Computed values

With HSE06+D3, we obtain for C12H6N2O2S in P2_1/c (under 2 GPa) a theoretical energy band gap of 2.82 eV.

With mBEEF, we obtain for Mn2TiSe6 in P-3m1 (lattice parameters set to TiMn2S6 values) a theoretical energy band gap of 0.00 eV.